Computed values

We ran PBE+D3(BJ) on WMoS3Te (P3m1) (+1.5% shear strain between [1-100] and [0001]) and found that its mean NN distance is 2.460 Å, its shortest center-to-vertex distance in the Mo coordination polyhedron is 2.396 Å and its longest Mo bond length in the first coordination shell is 2.702 Å.

We ran rev-vdW-DF2 on BN2Sc (P-6m2) (in the AlBN2 lattice) and found that its mean NN distance is 1.745 Å and its average Sc-site bond length (3 nearest neighbors) is 1.831 Å.

When Cd3Se2Te (P3m1) ([1-100]–[11-20] shear strain: +2.4%) is calculated with DFT-PBE, the mean NN distance is 2.711 Å, the shortest center-to-vertex distance in the Te coordination polyhedron is 2.815 Å and the longest Te bond length in the first coordination shell is 2.867 Å.

When BC8 C (+2.4% biaxial strain parallel to (110), zero out-of-plane strain) is calculated with DFT-r2SCAN, the mean NN distance is 1.460 Å, the shortest center-to-vertex distance in the C coordination polyhedron is 1.454 Å and the longest C bond length in the first coordination shell is 1.672 Å.

When S4SnTi (P2/m) (in the SnGeS4 lattice) is calculated with PBE+D3(BJ), the mean NN distance is 2.468 Å and the average Ti-site bond length (6 nearest neighbors) is 2.452 Å.

We ran DFT-PBEsol on FeMnSi4 (I422) (in the MnFeGe4 lattice) and found that its mean NN distance is 2.499 Å and its average Si-site bond length (15 nearest neighbors) is 2.876 Å.

When CuLaOS (P4/nmm) (+1.5% biaxial strain parallel to (110), zero out-of-plane strain) is calculated with DFT-PBE, the mean NN distance is 2.408 Å, the shortest center-to-vertex distance in the Cu coordination polyhedron is 2.439 Å and the longest Cu bond length in the first coordination shell is 2.439 Å.

When Pt3SSe5 (R3) (+3% biaxial strain parallel to (0001), zero out-of-plane strain) is calculated with PBE+D3(BJ), the mean NN distance is 2.509 Å, the shortest center-to-vertex distance in the Pt coordination polyhedron is 2.456 Å and the longest Pt bond length in the first coordination shell is 2.561 Å.

When PF4Br (P4/nmm) (on the lattice of PF4I) is calculated with DFT-PBE, the mean NN distance is 1.810 Å and the average Br-site bond length (20 nearest neighbors) is 3.676 Å.

When InSb3Te6 (Cm) ([001]–[010] shear strain: +5.4%) is calculated with r2SCAN+D3(BJ), the mean NN distance is 2.960 Å, the shortest center-to-vertex distance in the Sb coordination polyhedron is 2.916 Å and the longest Sb bond length in the first coordination shell is 3.225 Å.

We ran DFT-PBEsol on ScIn3O6 (R3) (on the lattice of In3GaO6) and found that its mean NN distance is 2.066 Å and its average Sc-site bond length (6 nearest neighbors) is 2.094 Å.

We ran DFT-PBE on Al2B3Cs3Nb (P-62m) (in the Cs3NbAl2C3 lattice) and found that its mean NN distance is 2.554 Å and its average B-site bond length (3 nearest neighbors) is 2.058 Å.

When O6TiWYb (P4mm) is calculated with DFT-PBEsol (remark: doubtful), the mean NN distance is 1.941 Å.

When NaPb5 (P-42_1m) (in the NaSn5 lattice) is calculated with DFT-r2SCAN, the mean NN distance is 3.222 Å and the mean distance between the Pb site and its first-shell neighbors is 3.328 Å.

When As2O7Sn2 (P2_1/c) (in the Sn2P2O7 lattice) is calculated with DFT-PBEsol, the mean NN distance is 1.768 Å and the average As-site bond length (4 nearest neighbors) is 1.700 Å.

When GaSbSrZr (Amm2) (+2% axial strain along [100] at fixed cross-section) is calculated with DFT-PBE, the mean NN distance is 2.942 Å, the shortest center-to-vertex distance in the Zr coordination polyhedron is 2.949 Å and the longest Zr bond length in the first coordination shell is 2.972 Å.